Computed values

With WC, we obtain for NiP₂Si in P-4m2, #115 (chemically ordered, C222) (remark: doubtful: it includes the strain energy of another functional's geometry) an energy relative to the P-4m2 order of 0.014 meV/atom.